DFT results

* Ir2ZnSn2 (Immm): r²SCAN theoretical energy gap 0.00 eV
* AuCeRbTe3 (Cmcm): r²SCAN+rVV10 Au 5d-band center vs. VBM (occupied states) -3.94 eV, electron occupation of the 5s subshell per tellurium atom 1.7, Te 5s-band center vs. VBM (occupied states) -10.61 eV, electron occupation of the 5p subshell per tellurium atom 4.5, Te 5p-band center vs. VBM (occupied states) -2.03 eV
* CaCeO2Te (I4mm): r²SCAN shifted to the HSE06 gap index of refraction at 589 nm for light polarized perpendicular to the c-axis 2.16, refractive index along the c axis at 589 nm 3.07
* Sb2Te3 (P-3m1): r²SCAN+SOC r²SCAN energy gap with spin-orbit interaction 0.00 eV [measured: Sb2Te3 (R-3m): band gap = 0.3 eV (300 K)]
* Mo5SiP2 (Immm): r²SCAN electron occupation of the 4d subshell per molybdenum atom 5.4, occupied Mo 4d band centre relative to E_F -2.94 eV, electron occupation of the 3p subshell per silicon atom 2.7, occupied Si 3p band centre relative to E_F -3.80 eV, electron occupation of the 3p subshell per phosphorus atom 3.3, occupied P 3p band centre relative to E_F -5.18 eV
* TaBiSr2O6 (P4mm): r²SCAN E_form -2.67 eV atom⁻¹
* Ag2BaSiTe2Se2 (C2): r²SCAN+rVV10 energy separation between the two highest valence bands 1.60 eV
* Zn3RuY4 (Pmmm): r²SCAN elastic modulus c11 120 GPa, elastic modulus c12 54.3 GPa, elastic modulus c13 53.3 GPa, elastic modulus c22 127 GPa, elastic modulus c23 35.4 GPa, elastic modulus c33 133 GPa